Nb2Pt3S8Se2 (P-3m1), neutral Pt vacancy (next to 6 Se), 45-atom cell
functional: HSE06+D3(BJ)
remark: doubtful: the cells may differ in a second way, such as a distortion that only some of them made, so their differences needn't come from the stated change
density of electronic states g(E) within roughly 0.4 eV on either side of the Fermi level: 0.184 states/eV per atom

NiPdPt2Bi4 (P2/m)
functional: r2SCAN
crystal density: 13.08 g/cm3
nearest-neighbor distance averaged over all atoms: 2.772 Å
average bond length from Ni to its 8 closest atoms: 2.783 Å
average bond length from Pd to its 8 closest atoms: 2.834 Å

(11-20) NbRuGe surface (#187), thickness t = 6.4 Å
functional: HSE12
E_vac − EF: 4.5 eV

YSiTe3, neutral vacant Y site in a sheet, supercell of 40 atoms
functional: HISS
E_vac − E_VBM: 6.0 eV

CaRh2GaGe (#107), neutral vacant Rh site, pure-element reservoirs, 25-atom supercell
functional: PBEsol
formation energy: 2.0 eV

Sc6IrCo5 (Cmmm), (010) surface, 6.6 Å film
functional: HSE06
remark: doubtful
magnetization M: 0.4 Bohr magnetons per atom

MoCu (P4/mmm), (110) surface, 5.4 Å film
functional: optB86b-vdW
E_vac − EF: 4.4 eV

(110) PbSn2SSe2 surface (#139), thickness t = 14.8 Å
functional: vdW-DF3-opt1
remark: doubtful: it includes the strain energy of another functional's geometry
surface energy γ: 0.4 J/m²